B3LYP-D4/C-PCM run on second intermediate in the aqueous-phase oxidation of the Si-Sn bond of SiH2(OH)-SnH3 by H2O2, with SiH2(OH)-SnH3 modelling SiGeSn, 3 further explicit waters, etchant at 1 mol/L, multistep oxidation; at this point: adduct finished: d(Si–Sn) for the bond to the leaving group = 2.582 Å